Calculated properties

pyrochlore Bi2Sn2O7 (space group Fd-3m), (100) surface, ending in half a plane of Bi2Sn2 over O, from the bulk band edges by HSE06 hybrid DFT → electron affinity 2.1 eV
C<sub>6</sub>H<sub>11</sub>N<sub>3</sub> (space group C2/c, #15), small hole polaron by r2SCAN+rVV10 → trapping energy 0.62 eV, level above valence band 1.65 eV, distortion energy 1.03 eV
BaPdS<sub>2</sub> (space group Cmcm, #63), S interstitial, growth conditions most conducive to defect formation by r2SCAN+rVV10 with HSE06 band edges → formation energy with Fermi level at valence band top (charge +2) 0.77 eV, formation energy with Fermi level at valence band top (charge +1) 1.11 eV, formation energy with Fermi level at valence band top (charge 0) 0.84 eV, formation energy with Fermi level at valence band top (charge -1) 2.27 eV, formation energy with Fermi level at valence band top (charge -2) 3.59 eV
Y<sub>6</sub>RhTe<sub>2</sub>(101) slab (space group Pnma, #62), terminated by Y over 2 Y by r2SCAN+rVV10 → work function 3.4 eV
diamond cubic Si (space group Fd-3m), Sb on Si's site next to Te on Si's site by HSE06 hybrid DFT → binding energy (positive if they attract) (Sb_Si(+1) + Te_Si(+2) → Sb_Si–Te_Si(+3)) -1.03 eV, binding energy (positive if they attract) (Sb_Si(+1) + Te_Si(+1) → Sb_Si–Te_Si(+2)) -0.38 eV, binding energy (positive if they attract) (Sb_Si(+1) + Te_Si(0) → Sb_Si–Te_Si(+1)) 0.39 eV, binding energy (positive if they attract) (Sb_Si(+1) + Te_Si(0) + e⁻ → Sb_Si–Te_Si(0)) 0.47 eV
Sb<sub>2</sub>TeSe<sub>2</sub> (space group R3m, #160), neutral Sb monovacancy, under Sb-rich growth conditions, 3a site at x = 0, y = 0, z = 0.21 by r2SCAN+rVV10 → unrelaxed formation energy 2.05 eV
Rb<sub>3</sub>Sb<sub>2</sub>Br<sub>9</sub>(10-10) slab (space group P-3m1, #164), terminated by half a layer of RbBr over 2 Br by r2SCAN+rVV10 → outer atoms move out from slab middle (Rb) -0.50 Å, outer atoms move out from slab middle (Br) 0.00 Å
CuCdAlTe<sub>3</sub> (space group Cm, #8), excess electron self-trapped as a small polaron by r2SCAN+rVV10 (remark: no self-trapped carrier was found) → trapping energy 0.00 eV
wolframite-type magnesium molybdate, Mg interstitial, growth conditions most conducive to defect formation by r2SCAN with HSE06 band edges (remark: further charges may be stable) → formation energy with Fermi level in mid gap -0.78 eV
La6Ir3Au2 (space group C2/m), (10-1) surface, ending in La over 2 La by r2SCAN meta-GGA → surface energy 0.7 J/m²
Y<sub>2</sub>CuZn<sub>2</sub>(001) slab (space group C2/m, #12), terminated by Zn over Cu by r2SCAN meta-GGA → surface energy 1.2 J/m²
AgAlP<sub>2</sub>S<sub>6</sub> (space group Fdd2, #43), O substitutional on S, 16b lattice site, (x, y, z) = (0.03, 0.27, 0.66), growth limit where this defect forms most easily by r2SCAN with HSE06 band edges (remark: further charges may be stable) → formation energy with Fermi level in mid gap 0.71 eV